We ran GGA-PBEsol on SrPdAuSi₂ [I4̄m2] (under uniaxial strain of -2.4% in the [110] direction) (remark: without LO-TO splitting) and found that its highest Γ-point phonon frequency is 355 1/cm.
When Ca₂HgF₆ [Immm] (biaxially strained by +2.4% in the (001) plane) is calculated with r²SCAN (remark: without LO-TO splitting), the highest Γ-point phonon frequency is 365 1/cm.
We ran PET-OMat-S (machine-learned potential) on NiAu2CuSn2 [Immm] (+1.5% uniaxial strain along [001]) (remark: without LO-TO splitting) and found that its highest Γ-point phonon frequency is 177 1/cm.
When In₅Ga₂P₇ [R3m] is calculated with PET-OMAD-S (machine-learned potential) (remark: without LO-TO splitting), the highest Γ-point phonon frequency is 353 1/cm.
When BaMoSe₄ [I4₁/a] is calculated with PET-OMat-S (machine-learned potential) (remark: without LO-TO splitting), the highest Γ-point phonon frequency is 345 1/cm.
We ran PET-OMat-S (machine-learned potential) on Al4PNSb2 [P-4m2] (remark: without LO-TO splitting) and found that its highest Γ-point phonon frequency is 416 1/cm.
We ran r²SCAN on BeCdO₂ [Pmn2₁] (remark: without LO-TO splitting) and found that its highest Γ-point phonon frequency is 848 1/cm.
When Cd₄Se₂STe [Pm] is calculated with DFT-LDA (remark: without LO-TO splitting), the highest Γ-point phonon frequency is 267 1/cm.